{"formula": "Ca2InO3Cl", "sg": "P4/nmm", "xc": "MACE-MPA-0+D3(BJ) (machine-learned potential)", "V/N [Å^3/atom]": 16}
{"formula": "Cd5STe4", "sg": "Imm2", "xc": "DSH", "calculated smallest valence-to-conduction band gap at the same k-point [eV]": 1.623}
{"formula": "GaGeInN4Zn", "sg": "Pm, no. 6", "xc": "HSE", "formation energy per atom [eV/atom]": -0.1}
{"formula": "Al2AuNb", "sg": "P4/mmm, no. 123", "xc": "r²SCAN", "unit-cell parameter a [angstrom]": 4.139, "cell parameter along the c axis [angstrom]": 3.757, "mass per unit volume [g/cc]": 8.869, "mean distance to the closest neighbouring atom [angstrom]": 2.795, "smallest first-neighbour distance of aluminum [angstrom]": 2.795, "maximum distance from Al to its first-shell neighbors [angstrom]": 2.927}
{"formula": "ZrTaNb", "sg": "P3m1", "xc": "PET-OMat-S (machine-learned potential)", "V/N [Å^3/atom]": 20}
{"formula": "Mg2SSeTe2Zn2", "sg": "Pm, no. 6", "xc": "DD-r2SCANH+SOC", "calculated band gap [eV]": 2.6}
{"formula": "ClCsHRb", "sg": "R3m, no. 160", "case": "under biaxial strain of +0.8% in the (0001) plane", "xc": "r²SCAN", "remark": "without LO-TO splitting", "highest phonon wavenumber at q = 0 (without LO–TO splitting) [cm-1]": 549}
{"formula": "Li2Na2O4Zr", "sg": "C2/m, no. 12", "xc": "GGA-PBEsol", "remark": "without LO-TO splitting", "highest phonon wavenumber at q = 0 (without LO–TO splitting) [cm-1]": 618}
{"formula": "CoPd3", "sg": "P4/mmm, no. 123", "xc": "HSE", "calculated band gap [eV]": 0.0}
{"formula": "B19 TiPt", "sg": "Pmma", "case": "+2% biaxial strain in the (001) plane", "xc": "MACE-MPA-0 (machine-learned potential)", "total energy per atom referenced to zero strain [meV/atom]": 11.09, "mean in-plane normal stress in the tension-positive convention [GPa]": 5.426}
{"formula": "indium monoselenide", "sg": "C2/m, no. 12", "case": "under biaxial strain of +1.5% in the (100) plane, other dimensions fixed", "xc": "r2SCAN+D3(BJ)", "remark": "doubtful: it relaxed to a cell whose proportions differ from the given one's by over 8%", "frequency of the lowest Γ-point optical mode (negative values denote imaginary frequencies) [cm-1]": 63.31}
{"formula": "MoPdTa2", "sg": "Fm-3m, no. 225", "xc": "PET-OMat-S (machine-learned potential)", "arithmetic mean of the Voigt and Reuss shear moduli [GPa]": 50.90, "Young's modulus (Voigt–Reuss–Hill average) [GPa]": 141.1, "second-order elastic constant C11 [GPa]": 239.9, "second-order elastic constant C12 [GPa]": 189.9, "second-order elastic constant C44 [GPa]": 81.59, "ν_VRH": 0.386}
{"formula": "Cl5FGaTl", "sg": "P1, no. 1", "xc": "GGA-PBEsol", "average electron effective mass [m0]": 0.44}
{"formula": "Pb3HgSTe3", "sg": "R3m", "xc": "r2SCAN0", "remark": "doubtful: this method may have relaxed the cell to another structure than the given one", "calculated band gap [eV]": 1.3}
{"formula": "NbWMo2Si8", "sg": "Pmmm", "xc": "PET-OMat-S (machine-learned potential)", "frequency of the lowest Γ-point optical mode (negative values denote imaginary frequencies) [cm-1]": 149.3}
{"formula": "CdMgS3Zn", "sg": "P63mc, no. 186", "xc": "GGA-PBEsol", "second-order elastic constant C13 [GPa]": 44.45, "second-order elastic constant C33 [GPa]": 110.7, "second-order elastic constant C44 [GPa]": 17.37, "ν_VRH": 0.353, "longitudinal wave speed c_L in a polycrystal [km/s]": 4.951, "transverse elastic wave velocity in the polycrystal [km/s]": 2.363}